DFT results

Formula & Symmetry & System & Theory & Remark & Result \\
\hline
tetragonal Cd1 Hg1 O1 Te1 & P$\bar{4}$ & - & MACE-MPA-0+D3(BJ) (machine-learned potential) & - & formation energy -0.46 eV per atom \\
hexagonal ZrRuP & - & ε$_{biax}$ = -1% in the (11$\bar{2}$0) plane & r2SCAN & doubtful: the average over energy may be far from the value at the Fermi level itself, and can even change the other way & density of states within about 0.2 eV of the Fermi level 0.601 states/eV per atom \\
monoclinic Nb$_6$C$_5$ & C2/m & - & r2SCAN & - & density of states within about 0.4 eV of the Fermi level 0.344 states/eV per atom; shear modulus (Hill average) 169.7 GPa; Young's modulus (Hill average) 414.6 GPa; Poisson's ratio (Hill average) 0.222; longitudinal speed of sound in a polycrystal 7.886 km/s; transverse speed of sound in a polycrystal 4.717 km/s \\
rhombohedral Ga2 In5 Sb7 & R3m & - & r2SCAN & - & formation energy -0.22 eV per atom \\